First-principles data

the gas-phase dissociative ionization e⁻ + BCl3(AsH3) → BCl2(AsH3) + Cl⁺ + 2 e⁻
functional: ωB97M-V//ωB97X-D3(BJ)
remark: not checked against measurements
thermodynamic energy threshold E_thr at 0 K: 17.69 eV

NbF4(C2H4)⁺ + F + 2e⁻ channel in electron ionization of gaseous NbF5(C2H4)
functional: ωB97M-V//ωB97X-D3(BJ)
remark: not checked against measurements
thermodynamic energy threshold E_thr at 0 K: 12.83 eV